{"formula": "MoOCl4/H2/NH3 thermal ALD of Mo2N on Mo/N-terminated β-Mo2N(001)", "case": "doses: 10 Pa for 2 s then 100 Pa for 10 s then 100 Pa for 10 s, with 5 s purges", "xc": "a mean-field microkinetic model on RPBE//rev-vdW-DF2 (worse than guessing on published processes)", "remark": "this model missed its lab check; the model lacks some of a nitride's states, so a lack of growth may be false; saturation is unsure, as dense layers rebuild the surface; no growth of Mo2N, with solid MoCl2 favoured; that may be false, as this functional puts deposition too far uphill", "net Mo growth per cycle at 100 °C [atoms/nm²]": 0.00, "net N growth per cycle at 100 °C [atoms/nm²]": 0.00}
{"formula": "hydroxylated α-cristobalite SiO2(101) (single silanols, 4.9 OH/nm²)", "case": "band of the antisymmetric C-H stretch of CH3 bonded to N (the higher in wavenumber of 2 such; 6 modes per cell) at the reacting site after the step La-O-H* + Hf(NMe2)4 → La-O-Hf(NMe2)3* + HNMe2 (earlier: LaCp3 binds at O-H and loses Cp as CpH, then H2O replaces the grafted group's Cp with OH, releasing CpH (twice)), computational cell 1.6 nm² in area", "xc": "PBEsol", "remark": "such values missed their lab check in r2SCAN+rVV10; another conformer than in r2SCAN+rVV10; other bonds also changed, which the equation doesn't show; the product may have lower forms", "intensity-weighted average harmonic wavenumber [cm^-1]": 2981}
{"formula": "interstitial O at the Σ5 (310)[001] symmetric tilt grain boundary in bcc Mo", "case": "0.31 nm² of boundary per O atom, tensile test along the boundary normal at T = 0 K, in-plane lattice constants held fixed, 52-site bicrystal, shortest in-plane dimension 5.2 Å, boundary separation 13 Å", "xc": "RPBE", "remark": "not checked against measurements; a rearranged structure's, as its atoms slid first; usually a few % past an instability", "theoretical tensile strength from the maximum of the normal stress–strain curve [GPa]": 22.6}
{"formula": "tetragonal rutile tin dioxide", "case": "Ru_Sn center, total magnetic moment 3 μB for q = +1 and 2 μB for q = 0", "xc": "DD-r²SCAN", "ΔQ (+1/0) [amu^½ Å]": 1.44, "largest single-atom relaxation between charge states +1 and 0 [Å]": 0.07}
{"formula": "Mg on Ga's site with added H near the interface of Si3N4 on the polar faces of GaN", "case": "depth 0.9 Å in the GaN, Ga-polar (0001) face against Si3N4, interface 1", "xc": "HISS", "remark": "one site in one model; its depth differs with its charge; not checked against measurements", "passivation reaction energy relative to H2 molecules, with the Fermi level at GaN midgap (negative if exothermic) [eV]": -1.93}
{"formula": "A-type lanthana", "case": "N_O center, net spin moment: 1 μB for charge +6, 0 μB for charge +5, metastable defect configuration for charge +5", "xc": "HISS", "remark": "it has rearranged away from the named sites; one charge is never the lowest (negative U); an unsure charge correction; such values missed their lab check", "free-to-bound emission linewidth at 0 K (electron capture in charge state +6) [eV]": 0.62}
{"formula": "antipolar orthorhombic HfO2 (Pbca) with Y substituting 12.5% of cation sites and 3.12% compensating O-site vacancies, dopants ordered plane by plane into adjacent cation planes perpendicular to the polar phase's b axis", "case": "fully relaxed Hf28Y4O62 supercell", "xc": "r²SCAN+rVV10", "cell volume divided by the number of cation sites [Å³]": 33.73}
{"formula": "bare (110)-oriented NiAl surface", "case": "ordered monolayer of the alkyne C6H10 (R-C≡CH → RCC* + ½ H2, R = butyl), coverage 3.46 molecules nm⁻², 2 per surface cell", "xc": "optB88-vdW on rev-vdW-DF2 geometries", "remark": "this kind of calculation missed its lab check; such changes were mostly too negative; noisy by about 0.05 eV", "coating-induced work function change [eV]": -1.38}
{"formula": "reaction Ru(C6H6)(tmm)* + O* → Ru(CH2C(CH)CH2)(C6H6)* + OH* on Ru(0001) precovered with 10.1 O per nm²", "case": "1.59 nm² cell, tmm: trimethylenemethane", "xc": "harmonic transition-state theory on r²SCAN+rVV10//rev-vdW-DF2", "remark": "the same calculation in rev-vdW-DF2 missed its lab check on clean surfaces' barriers; may be too fast, as any rise to the separated fragments isn't counted", "log10 of the forward rate constant in s⁻¹ at 200 °C, per site at unit coverages": 2.8, "log10 of the forward rate constant in s⁻¹ at 300 °C, per site at unit coverages": 4.6, "log10 of the forward rate constant in s⁻¹ at 400 °C, per site at unit coverages": 5.9}
{"formula": "reaction Ni(iPr-dad)2* → Ni(iPr-dad)* + iPr-dad* on Ni(111)", "case": "iPr-dad: 1,4-diisopropyl-1,4-diazabutadiene", "xc": "r²SCAN+rVV10//rev-vdW-DF2", "remark": "the same calculation in rev-vdW-DF2 missed its lab check; the barrier may be far too high, as the path may not begin at the reactant's lowest pose; DFT didn't follow the whole path", "activation barrier relative to the adsorbed reactant [eV]": 1.74, "energy of the activated complex relative to the reactant in the gas phase [eV]": -1.93}
{"formula": "In-Ga-Zn oxide (amorphous, 3:2:1 metal atomic ratio)", "case": "O atom (bonded to 3 In and 1 Zn at 2.02 to 2.38 Å), defect-free, melt-quenched sample 7", "xc": "r²SCAN with semicore states", "remark": "such values missed their lab check; a learned potential made the glass", "NQCC C_Q for ¹⁷O [MHz]": 3.75}
{"formula": "Si (silicon)", "sg": "Fd-3m, No. 227", "case": "beryllium impurity on a silicon site at a pure-edge Lomer dislocation, Burgers vector 1/2⟨110⟩, line along ⟨110⟩, glide plane (001), core structure: 5/7 ring, one defect per 15.4 Å of line", "xc": "HSE06 on r²SCAN geometries", "remark": "the same calculation in r2SCAN missed its lab check; the crystal between the cell's cores is strongly sheared", "dislocation binding energy of the defect with charge -2, positive if attractive [eV]": 0.64, "dislocation binding energy of the defect with charge 0, positive if attractive [eV]": 1.17}
{"formula": "a-InZnO (In:Zn = 1:1)", "case": "In atom (bonded to 6 O; 3.84 Å from the defect) at an O vacancy with one H 2.2 Å away (charge -1; as H on metal; the missing O was bonded to 2 In and 1 Zn; the metals nearest to the vacant site are Zn at 1.7 Å, In at 1.7 Å, In at 1.9 Å, Zn at 3.1 Å and Zn at 3.5 Å)", "xc": "HSE06 on r²SCAN geometries", "remark": "such values missed their lab check, which had only other elements; a learned potential made the glass; it may ionize in a larger cell; metals trap two of the electrons, and in HSE06 such forms are almost never as stable as charge +1", "nuclear quadrupole interaction constant C_Q(¹¹⁵In) [MHz]": -200}
{"formula": "monoclinic ZrO2", "sg": "P21/c", "case": "Ca on Zr's site next to interstitial H, charge 0, spin 1/2, about C1 symmetry, nucleus: Zr with 7 O at 2.07 to 2.23 Å, 3.56 Å from the atom with the most spin, mean of 2 alike", "xc": "DD-PBE0 on HSE06 geometries", "remark": "this charge is never the stable one", "⁹¹Zr quadrupole coupling constant CQ [MHz]": -21.8, "∫(ρ↑ − ρ↓) dV over the atom's Voronoi cell [electrons]": -0.003}
{"formula": "HF2⁻-induced splitting of the B–O bond in the borosilicate glass model B(OH)2-OSi(OH)3 under aqueous conditions", "case": "no added explicit waters, c(etchant) = 1 mol dm⁻³, via an associative pathway", "xc": "ωB97M-V/C-PCM//B3LYP-D4", "remark": "this method missed its lab check; with so few waters the separated reactants lie too high, so the etchant seems too reactive", "relative Gibbs energy of the pre-reactive complex (25 °C, separated reactants as zero) [kJ/mol]": -10.8, "activation free energy ΔG‡ from the isolated reactants to TS1 at 25 °C (H transfer with formation of the B-F bond) [kJ/mol]": 22.4, "ΔG(separated reactants → intermediate adduct) at 25 °C [kJ/mol]": -10.3, "ΔG_TS2 (B-O breaking + H transfer, T = 25 °C, relative to the free reactants) [kJ/mol]": 45.5, "free energy of the product complex with respect to the isolated reactants at 25 °C [kJ/mol]": -27.6}
{"formula": "NiSi2 (nickel disilicide)", "sg": "Fm-3m, No. 225", "case": "Sb_Si center, chemical-potential range limited by precipitation of the pure elements or by vacancies forming spontaneously, without other compounds as competing phases", "xc": "r2SCAN", "remark": "not checked against measurements", "Sb impurity formation energy in the Ni-rich limit, referenced to bulk Sb [eV]": 1.96, "Sb impurity formation energy in the Si-rich limit, referenced to bulk Sb [eV]": 2.13}
{"formula": "polar orthorhombic (Pca21) ZrO2 with Ho on 18.8% of the cation sites and compensating vacancies on 4.69% of the O sites", "case": "σ = 0, single SQS configuration, Zr26Ho6O61", "xc": "PBEsol", "remark": "not checked against measurements; the polar phase is strongly distorted; a more distorted form of the stress-free polar phase is lower", "lattice constant a [Å]": 5.227, "lattice constant b [Å]": 5.115, "c [Å]": 5.151}
{"formula": "CH3CH2OH* decomposition to CH3CH2O* and H* on the (111) face of rhodium carrying 1.9 acetylacetonate groups per square nanometer", "case": "1.57 nm² cell, acac: acetylacetonate", "xc": "optB88-vdW//rev-vdW-DF2", "remark": "the same calculation in rev-vdW-DF2 missed its lab check on clean surfaces' barriers; the barrier may be too high, as the path starts above the reactants' lowest state; any barrier to entering the layer is left out", "energy of the activated complex relative to the reactant in the gas phase [eV]": 0.02}
{"formula": "amorphous Ga2O3 (a-Ga2O3)", "case": "O atom (bonded to 3 Ga; 3.59 Å from the defect) (the higher in coupling of 2 such) at interstitial H (charge -1; as a hydroxyl; nearest metals Ga at 2.4 Å, Ga at 2.5 Å, Ga at 2.7 Å, Ga at 2.9 Å and Ga at 3.2 Å)", "xc": "HSE06 on r²SCAN geometries", "remark": "such values missed their lab check; a learned potential made the glass; metals trap two of the electrons; includes a lasting rearrangement of the glass", "NQCC C_Q for ¹⁷O [MHz]": 3.39}
{"formula": "intermediate in the aqueous cleavage of the Si-N bond of SiCl(OH)2-NHSiH3 (a cluster model of nitride with leftover Cl) by HF2⁻", "case": "3 further explicit waters, etchant at 1 mol/L, associative path; at this point: adduct", "xc": "B3LYP-D4/C-PCM", "d(Si–N) for the bond to the leaving group [Å]": 1.923, "Si–F bond distance (new bond) [Å]": 1.635, "angle between the newly bound group and the leaving group at the reaction center [degrees]": 89}
{"formula": "amorphous GeS2", "case": "reaction S-S + HCl → S-Cl + H-S of one molecule with one S-S bond, at one 2.05 Å bond picked for a low transition state, with the attacked S bonded to 1 S and 1 Ge, and the leaving S to 1 S and 1 Ge at an angle of 100° to the bond", "xc": "transition-state theory on r²SCAN+rVV10", "remark": "not checked against measurements; a learned potential made the glass; may be several orders of magnitude too high; the highest of 2 saddles; rough, as the saddle's unstable mode wasn't resolved; the attacked bond doesn't fully break; no tunnelling or back reaction", "log10(k/s⁻¹) at 25 °C, with the molecule already next to the bond": -14.7, "log10 of the rate in s⁻¹, normalized per bond, at the equilibrium gas loading for 1 bar and 25 °C": -19.0}
{"formula": "monoclinic hafnia", "sg": "P2_1/c, No. 14", "case": "Ca_Hf–W_Hf complex, charge -2, spin 1, about C1 symmetry, nucleus: Hf with 7 O at 2.05 to 2.23 Å, 3.41 Å from the atom with the most spin", "xc": "r²SCAN on HSE06 geometries", "remark": "hardly checked against measurements for such a metal; the isotropic part lacks core polarization", "isotropic hyperfine coupling constant of ¹⁷⁷Hf [MHz]": 4.71, "axial part (A∥ − A_iso)/2 of the ¹⁷⁷Hf hyperfine tensor [MHz]": 0.13}
{"formula": "ordered AlSb0.5As0.5", "sg": "P-4m2, No. 115", "case": "Y_Al center, atomically ordered alloy", "xc": "HSE06", "nearest-neighbor Y-As distance (charge state 0) [Å]": 2.75, "off-center displacement of Y (charge state 0) [Å]": 0.28}
{"formula": "alpha-bismuth telluride", "case": "Ni_i center", "xc": "r²SCAN+rVV10 with HSE06 band edges", "remark": "a lower state may be missing; this method missed its lab check", "lowest stable charge state [e]": 0.00}
{"formula": "a-InGaO (In:Ga = 1:5)", "case": "Ga atom (with a share of the trapped electrons; neighbours O at 1.89, 1.94 and 1.96 Å; nearest metal Ga at 2.55 Å; 1.41 Å from the defect) at an O vacancy (charge 0; the missing O was bonded to 3 Ga; nearest metals Ga at 1.4 Å, Ga at 1.7 Å, Ga at 2.8 Å, Ga at 3.1 Å and Ga at 3.3 Å)", "xc": "r2SCAN", "remark": "a learned potential made the glass; includes a lasting rearrangement of the glass", "ns(defect) − ns(no defect) within the same atom's sphere": 0.12}
{"formula": "the aqueous cleavage of the Si-O bond of Si(OSiH3)(OH)2-OSiH3 (a cluster model of SiO2) by H3PO4", "case": "1 further explicit water, etchant at 1 mol/L, associative path", "xc": "ωB97M-V/SMD//B3LYP-D4", "remark": "this method missed its lab check", "relative Gibbs energy of the pre-reactive complex (25 °C, separated reactants as zero) [kJ/mol]": 17.4, "G(TS1) − G(separated reactants) for Si–O formation at 25 °C [kJ/mol]": 47.8, "relative Gibbs energy of intermediate 1 (adduct, 25 °C, separated reactants = 0) [kJ/mol]": 42.2, "G(TS2) − G(separated reactants) for H transfer at 25 °C [kJ/mol]": 82.0, "Gibbs free energy of the second intermediate (adduct) relative to the separated reactants at 25 °C [kJ/mol]": 59.3, "Gibbs free energy change from the isolated reactants to transition state 3 (silicon–oxygen bond scission) at 25 °C [kJ/mol]": 59.7}
{"formula": "GaN (gallium nitride)", "case": "Be_Ga–Ca_Ga complex, total magnetic moment 1 μB for q = -1 and 0 μB for q = -2", "xc": "DD-r²SCAN", "remark": "the pair isn't bound at some charges; from an extrapolated curve; such barriers missed their lab check, and real ones can be far lower", "classical barrier for hole capture at charge state -2 (configuration-coordinate diagram) [eV]": 0.47}
{"formula": "reaction HfH(cyclo[CCHCHCHCH])(Cp)* → Hf(cyclo[CCHCHCHCH])(Cp)* + H* on Hf/N-terminated HfN(100)", "xc": "harmonic transition-state theory on rev-vdW-DF2", "remark": "this method missed its lab check on barriers", "log10 of the forward rate coefficient in s⁻¹ at 200 °C": 1.0, "log10 of the forward rate coefficient in s⁻¹ at 300 °C": 3.2, "log10 of the forward rate coefficient in s⁻¹ at 400 °C": 4.7, "log10 of the reverse rate constant in s⁻¹ at 300 °C, per site at unit coverages": 8.0}
{"formula": "4H-SiC(0001) with bilayer-height steps and H termination away from the reaction site", "case": "reaction H(g) + CH3* → CH4(g) (abstraction by a radical) at a surface C atom at a step's edge, H on an adjacent C, 2.62 nm² surface cell", "xc": "ωB97M-V//r²SCAN+rVV10", "remark": "r2SCAN+rVV10 missed its lab check on barriers", "Ea (relative to the adsorbed state) [eV]": 1.09, "transition state energy with respect to the isolated reactants [eV]": 1.19, "reverse barrier from the adsorbed products [eV]": 2.59, "Ea,overall incl. desorption (largest energy increase from any state to a later one) [eV]": 1.19}
{"formula": "amorphous Si-O-C network in which 9% of the atoms are C and none are H (model stoichiometry Si42C10O64)", "case": "reaction Si-C + H2S → Si-SH + H-C of one molecule with one Si-C bond, at one 1.94 Å bond picked for a low transition state, with the attacked Si bonded to 3 O and 1 C, and the leaving C to 4 Si at angles of 106°, 110° and 114° to the bond, with the molecule beside it, before it reacts", "xc": "r²SCAN+rVV10", "remark": "the glass is a bond-switching model", "distance between the attacked Si and the leaving C [Å]": 1.94, "distance between the attacked Si and the S of the molecule [Å]": 3.84, "distance between the S of the molecule and the transferred H [Å]": 1.34, "distance between the leaving-group carbon and the transferring hydrogen [Å]": 4.60}
{"formula": "gas-phase ion-pair formation e⁻ + CrO2(OH)(OtBu) → CrO2(OH)⁻ + OtBu⁺ (rearranged) + e⁻", "xc": "PBE0-D3(BJ)//ωB97X-D3(BJ)", "remark": "not checked against measurements; the double hybrid and the other functionals disagree", "thermochemical threshold at 0 K [eV]": 6.23}
{"formula": "Cl-terminated Si0.5Ge0.5(100)-(2×1) with one Cl per dimer atom", "case": "etch step (*Ge)(*Si)GeCl2 → the surface without it + GeCl2(g) (GeCl2 leaving; once the site has reacted with 1 HCl), at the Ge that starts bonded to Cl at 2.17, Cl at 2.18, Si at 2.41 and Ge at 2.45 Å, whose 2.41 Å bond breaks, whose 2.45 Å bond breaks, 1.22 nm² cell", "xc": "transition-state theory on r²SCAN+rVV10", "remark": "this method missed its lab check on barriers; includes the strain of a crowded layer; one random arrangement of the alloy; the products lie above the transition state", "decadic logarithm of the rate coefficient in s⁻¹ for passage over the barrier at 25 °C": -12.1, "decadic logarithm of the rate coefficient in s⁻¹ for passage over the barrier at 250 °C": -1.1, "decadic logarithm of the rate coefficient in s⁻¹ for passage over the barrier at 600 °C": 4.7}